Computed values

Neutral antisite aluminum on the cobalt sublattice (site 4 of 4) in Al2Co8NbTi in #156 (36-atom cell) was studied in DFT-r2SCAN (remark: doubtful), where its density of states N(E) averaged over approximately EF ± 0.4 eV equals 0.936 states/eV per atom, its spin polarisation in the vicinity of the Fermi level equals -37.66 %, its total spin magnetic moment of the cell equals 29.34 Bohr magnetons and its largest atomic spin magnetic moment equals 1.865 Bohr magnetons.
Within DFT-r2SCAN, Pd substituting for Cu (site 1 of 2) in Ag3Cu4 in R3 (1 in 16) is found to have a unit-cell parameter a of 7.173 Å, a c-axis length of 6.674 Å, a doped-site bond distance d_avg, averaged over the 12 nearest neighbours of 2.737 Å and a relative change in volume per atom of 0.833 %.
Within DFT-PBEsol, the neutral boron interstitial in ZnCu11Y in #2 (26-atom cell) is found to have a density of states N(E) averaged over approximately EF ± 0.4 eV of 0.410 states/eV per atom.
Within r2SCAN+rVV10, Mo2STeSe2 in #6 is found to have a density ρ of 6.535 g/cm^3, a mean nearest-neighbour distance of 2.514 Å, a unit-cell parameter a of 6.100 Å, a cell length b of 3.296 Å, a c-axis length of 6.439 Å and a lattice angle β of the conventional cell of 90.12 degrees.
Within HSE06+D3, a two-dimensional crystal of Sn2ZrS2Se4 in #12 (2 layers) (remark: doubtful: differences from other cells or methods may come from unequal k-meshes, smearings or other settings) is found to have a calculated VBM–CBM gap of 1.06 eV.
a GaIn3ScN5(11-20) slab in #160 (5.2 Å film) was studied in r2SCAN+rVV10, where its electron affinity χ equals 4.05 eV.
A bromine-for-oxygen substitution (site 3 of 5) in y-yttrium disilicate (1 in 28) was studied in DSH, where its calculated largest Eg near the Fermi energy equals 4.236 eV, its calculated HOMO-LUMO energy gap ΔEHL equals 3.080 eV, its total spin magnetic moment of the cell equals 1 Bohr magnetons and its largest atomic spin magnetic moment equals 0.131 Bohr magnetons.
Within r2SCAN+SOC, GaMo2C MAX phase in #194 is found to have a density of states N(E) averaged over approximately EF ± 0.4 eV of 0.551 states/eV per atom.
HgCd2O3 in #44 was studied in DFT-PBEsol, where its V/N equals 16.8 Å³/atom.
The (010) surface of Hf6In5Sb in Cmmm (13.2 Å film) was studied in AM05, where its work function φ equals 3.57 eV.
an Al5Ag2Ni(11-20) slab in #160 (7.1 Å film) was studied in HSE12, where its calculated VBM–CBM gap equals 0.00 eV.
Within DFT-r2SCAN, Hf2NbWC3 in P-1 is found to have a V/N of 13.0 Å³/atom.
Within vdW-DF-cx, a MgRb2Cl2Br2(100) slab in #139 (12.5 Å film) is found to have a valence band maximum below the vacuum level of 5.35 eV.
Within DFT-r2SCAN, an indium-for-molybdenum substitution in MoP2 (molybdenum diphosphide) in #36 (1 in 12) is found to have an energy of substitution of 4.35 eV.
Within r2SCAN+D3(BJ)-ATM, a Ti3Ta2C5(001) slab in #71 (7.7 Å film) is found to have a surface energy γ of 3.83 J/m².
Within DFT-PBEsol, a (110) film of Nb4Mo (about 10 Å thick ({310} on the underlying cubic axes), with Ni for the outermost Nb) is found to have a density of states N(E) averaged over approximately EF ± 0.2 eV of 0.978 states/eV per atom.
An aluminum-for-gallium substitution in Ga4Pt4Ca3 in #121 (1 in 12) was studied in DFT-HSE06, where its energy of substitution equals -0.30 eV.
A tantalum-for-tungsten substitution (next to 4 Ti and 10 W) in W7Ti2 in #164 (1 in 28) was studied in OFR2, where its density of states N(E) averaged over approximately EF ± 0.4 eV equals 0.750 states/eV per atom.
Within DFT-PBEsol, AgCuCdSnSe4 in I-4 is found to have a calculated HOMO-LUMO energy gap ΔEHL of 0.000 eV.
an In2HgCu2S5(010) slab in #8 (5.9 Å film) was studied in DFT-r2SCAN, where its valence band maximum below the vacuum level equals 4.87 eV.
The (110) surface of CaMgLa2 in P4mm (13.0 Å film) was studied in BEEF-vdW, where its density of states N(E) averaged over approximately EF ± 0.2 eV equals 1.385 states/eV per atom.
Ti2PtAgAl2 in P-6m2 was studied in optB88-vdW, where its calculated VBM–CBM gap equals 0.00 eV.
Within DD-r2SCANH, a beryllium-for-gallium substitution (site 2 of 2) in alpha′-gallium(III) sulfide in #9 (1 in 12) (remark: doubtful) is found to have a total spin magnetic moment of the cell of 1 Bohr magnetons.
Within DFT-r2SCAN, Ga3SiCN3 in Pm is found to have a calculated largest Eg near the Fermi energy of 3.039 eV and a calculated HOMO-LUMO energy gap ΔEHL of 3.039 eV.
Cu2PtY3Mg3 in #189 was studied in rSCAN, where its density of states N(E) averaged over approximately EF ± 0.4 eV equals 0.859 states/eV per atom.
an Al7Ti3(110) slab in #12 (15.0 Å film) was studied in DFT-HSE06 (remark: doubtful: it includes the strain energy of another functional's geometry), where its surface energy γ equals 1.83 J/m².
An iron-for-aluminum substitution (next to 9 Al and 3 Mo) in Al5Mo in #167 (3.33% Fe) was studied in DFT (LDA), where its density of states N(E) averaged over approximately EF ± 0.4 eV equals 0.271 states/eV per atom, its spin polarisation in the vicinity of the Fermi level equals -19.07 %, its total spin magnetic moment of the cell equals 2.682 Bohr magnetons and its largest atomic spin magnetic moment equals 2.280 Bohr magnetons.
A selenium-for-oxygen substitution (3-fold site) in MnNa2TeO6 in #146 (1 in 24) was studied in r2SCAN+rVV10 (remark: doubtful: it includes the strain energy of another functional's geometry), where its energy of substitution equals 3.59 eV.
Within DFT-r2SCAN, Pt4Ni4Ga in I4/mmm is found to have a density of states N(E) averaged over approximately EF ± 0.2 eV of 0.734 states/eV per atom, a spin polarisation in the vicinity of the Fermi level of -53.76 % and a largest atomic spin magnetic moment of 0.773 Bohr magnetons.
Within DFT-r2SCAN, Ga substituting for Zn in Sr5Mg4Zn in P4/mmm (1 in 4) is found to have a density of states N(E) averaged over approximately EF ± 0.4 eV of 0.798 states/eV per atom.
Within DFT-r2SCAN, a KGeF2Cl(010) slab in #11 (8.8 Å film) is found to have an electron affinity χ of 2.18 eV.
Within DFT-PBEsol, an In2Rh(101) slab in #140 (8.6 Å film) (remark: doubtful: the cells may differ in a second way, such as a distortion that only some of them made, so their differences needn't come from the stated change) is found to have a mean nearest-neighbour distance of 2.653 Å, a slab thickness d between the centres of the outermost atoms of 7.104 Å and a minimum nearest-neighbour distance of 2.621 Å.